Computed values

LDA run on Ge2As2Te5 (P3m1), P3m1 configuration, 29% heteroatomic pairs (remark: doubtful: it includes the strain energy of another functional's geometry) finished: energy relative to the P-3m1 order with 29% unlike pairs = 1.619 meV/atom
r2SCAN+rVV10 run on Y2Ge2Te5 (P-3m1), P-3m1 order with 43% unlike pairs (remark: doubtful: it includes the strain energy of another functional's geometry) finished: energy relative to the P-3m1 order with 29% unlike pairs = 17.67 meV/atom
vdW-DF-C09 run on Ge2V2Te5 (P3m1) (remark: doubtful: it includes the strain energy of another functional's geometry) finished: energy relative to the P-3m1 order with 29% unlike pairs = -13.44 meV/atom
optB88-vdW run on Ge2Sc2Te5 (P-3m1), P-3m1 configuration, 0% heteroatomic pairs (remark: doubtful: it includes the strain energy of another functional's geometry) finished: energy relative to the P-3m1 order with 29% unlike pairs = 80.23 meV/atom